Relaxed structures from a DFT study of Cl at the (11-24)[1-100] symmetric tilt grain boundary in hcp Ru

They can include metastable forms and reference structures, such as a clean host or a free molecule. Learned potentials proposed many of the starting structures, and made any amorphous part.

A bicrystal and its third vector (ClRu119), relaxed in r2SCAN:
120
Lattice="4.6836 -6.8859 -0.002 4.6836 6.8859 -0.0082 -0.0281 -0.0115 25.751" pbc="T T T"
Ru 4.287 -2.73 0.008
Ru 2.736 0.715 0
Ru 7.422 0.713 -0.001
Ru 4.29 4.154 -0.001
Ru 5.076 -5.182 1.159
Ru 1.949 -1.739 1.171
Ru 6.632 -1.739 1.161
Ru 5.074 1.705 1.162
Ru 4.274 -0.721 1.787
Ru 2.749 2.723 1.781
Ru 7.433 2.722 1.783
Ru 4.275 6.165 1.781
Ru 5.043 -3.057 2.615
Ru 1.981 0.387 2.617
Ru 6.664 0.388 2.615
Ru 5.041 3.832 2.617
Ru 4.252 -5.439 3.563
Ru 2.77 -1.997 3.57
Ru 7.452 -1.993 3.557
Ru 4.256 1.447 3.56
Ru 5.071 -0.931 4.33
Ru 1.952 2.511 4.338
Ru 6.633 2.512 4.332
Ru 5.072 5.955 4.336
Ru 4.302 -3.317 5.198
Ru 2.727 0.126 5.187
Ru 7.408 0.119 5.193
Ru 4.296 3.563 5.194
Ru 5.077 -5.689 6.004
Ru 1.949 -2.243 6.019
Ru 6.625 -2.246 6.008
Ru 5.077 1.196 6.007
Ru 4.289 -1.203 6.88
Ru 7.426 2.246 6.864
Ru 2.729 2.252 6.881
Ru 4.285 5.688 6.874
Ru 5.071 -3.588 7.702
Ru 1.955 -0.126 7.697
Ru 6.643 -0.126 7.69
Ru 5.068 3.318 7.679
Ru 4.284 0.931 8.54
Ru 4.295 -5.964 8.567
Ru 2.73 -2.497 8.573
Ru 7.404 -2.517 8.553
Ru 5.107 -1.444 9.32
Ru 6.602 2.012 9.303
Ru 5.107 5.43 9.329
Ru 1.902 2.013 9.373
Ru 2.679 -0.422 10.236
Ru 4.321 3.066 10.23
Ru 4.328 -3.832 10.276
Ru 7.41 -0.356 10.262
Ru 4.979 -6.208 11.124
Ru 1.911 -2.73 11.107
Ru 6.568 -2.677 11.064
Ru 5.159 0.677 11.061
Cl 3.072 1.571 11.64
Ru 4.264 -1.719 11.731
Ru 7.402 1.755 11.718
Ru 4.256 5.146 11.716
Ru 4.991 -4.151 12.912
Ru 1.881 -0.771 12.941
Ru 6.614 -0.731 12.895
Ru 5.111 2.766 12.967
Ru 2.639 1.737 13.903
Ru 4.226 5.14 14.043
Ru 4.228 -1.717 14.05
Ru 7.367 1.726 14.053
Ru 5.026 -6.195 14.623
Ru 6.56 -2.747 14.648
Ru 1.881 -2.747 14.676
Ru 5.043 0.689 14.654
Ru 4.271 -3.85 15.524
Ru 2.642 -0.391 15.492
Ru 7.325 -0.409 15.489
Ru 4.242 3.004 15.495
Ru 5.055 -1.469 16.433
Ru 1.872 1.971 16.368
Ru 6.541 1.978 16.441
Ru 5.048 5.41 16.434
Ru 4.24 -5.981 17.209
Ru 2.676 -2.529 17.222
Ru 7.356 -2.534 17.204
Ru 4.242 0.904 17.199
Ru 5.019 -3.603 18.048
Ru 1.904 -0.147 18.057
Ru 6.589 -0.148 18.059
Ru 5.007 3.295 18.058
Ru 4.233 -1.218 18.889
Ru 2.679 2.224 18.864
Ru 7.368 2.224 18.88
Ru 4.232 5.67 18.879
Ru 5.025 -5.709 19.743
Ru 6.574 -2.267 19.743
Ru 5.024 1.174 19.745
Ru 1.893 -2.265 19.754
Ru 4.248 -3.339 20.568
Ru 2.668 0.106 20.56
Ru 7.352 0.105 20.566
Ru 4.245 3.545 20.559
Ru 5.018 -0.954 21.415
Ru 1.898 2.489 21.411
Ru 6.581 2.491 21.417
Ru 5.017 5.93 21.413
Ru 4.201 -5.461 22.2
Ru 2.716 -2.018 22.201
Ru 7.398 -2.02 22.189
Ru 4.2 1.426 22.192
Ru 4.989 -3.076 23.134
Ru 1.927 0.367 23.133
Ru 6.61 0.366 23.134
Ru 4.987 3.809 23.133
Ru 4.22 -0.74 23.982
Ru 2.694 2.702 23.97
Ru 7.377 2.703 23.973
Ru 4.221 6.145 23.971
Ru 5.021 -5.202 24.587
Ru 1.893 -1.757 24.598
Ru 6.581 -1.76 24.588
Ru 5.021 1.683 24.589
